Crystal; Symmetry; Case; Method; Remark; Formation energy [eV/atom]; measured
SnSi5; Imm2; -; DFT (LDA); doubtful: it includes the strain energy of another functional's geometry; 0.1; -
3R-Nb₂CS₂; -; -; rev-vdW-DF2; -; -1.1; -
MgCd₃O₄; P-43m, No. 215; -; SevenNet-l3i5+D3(BJ) (machine-learned potential); -; -1.4; -
WMoTe₄; Pmma, No. 51; -; r2SCAN+rVV10; doubtful: it includes the strain energy of another functional's geometry; -0.2; -
InGaSeTe; R3m; -; SCAN; doubtful: it includes the strain energy of another functional's geometry; -0.5; -
In₃Se₂S; Cm, No. 8; ultrathin sheet, 1 layer; PET-MAD-S 1.6+D3(BJ) (machine-learned potential); -; -0.6; -
Sn₃GeSSe₇; Pm, No. 6; ultrathin sheet, 1 layer; DFT (LDA); doubtful: it includes the strain energy of another functional's geometry; -0.3; -
NbWMo₂S₈; Pm, No. 6; ultrathin sheet, 1 layer; DFT-r2SCAN; doubtful: it includes the strain energy of another functional's geometry; -1.0; -
K2Au2GeSe4; Fddd; -; DFT (LDA); doubtful: it includes the strain energy of another functional's geometry; -0.5; -
wurtzite BP; -; -; RPBE; doubtful: it includes the strain energy of another functional's geometry; -0.4; BP (cubic, F-43m): formation enthalpy -27.6 kcal/mol (298 K)
β-Ga₂O₃; -; -; PW91; doubtful: it includes the strain energy of another functional's geometry; -1.8; formation enthalpy -1091 kJ/mol
SrCaCd₄Sb₄; C2/m, No. 12; -; r2SCAN+rVV10; -; -0.6; -
W2MoS3Se3; Cm; -; rev-vdW-DF2; -; -0.8; -
In₂Sb₂Se₃Te₃; Cm, No. 8; ultrathin sheet, 1 layer; PBE+D3(BJ); -; -0.2; -
Ni₃Zn₃Ge₂; Pmm2, No. 25; -; DFT-PBEsol; -; -0.1; -
SnPbGe₂Se₃S; Cm, No. 8; -; rVV10; -; -0.4; -
Sr₂GaSbO₆; I4/m, No. 87; -; WC; doubtful: it includes the strain energy of another functional's geometry; -2.3; -
Zr2TiSe6; C2/m; -; r2SCAN+rVV10; doubtful: it includes the strain energy of another functional's geometry; -1.5; -
TaMoN₂; Pmm2, No. 25; -; DFT (LDA); -; -1.2; -
Cd₅S₄Se; R3m, No. 160; -; PET-OMat-S (machine-learned potential); -; -0.6; -
Tl₃AsSe₂S; Cm, No. 8; -; DFT-r2SCAN; -; -0.4; -
seifertite (SiO₂); -; -; DFT-r2SCAN; -; -2.9; SiO2 (low quartz (α-quartz), P3121): formation enthalpy -910.9 kJ/mol (298 K)
SnSi₅C₃Ge₃; Pm, No. 6; -; LAK; doubtful: it includes the strain energy of another functional's geometry; 0.4; -
In₂GaAlO₆; R3, No. 146; -; TPSS; doubtful: it includes the strain energy of another functional's geometry; -2.0; -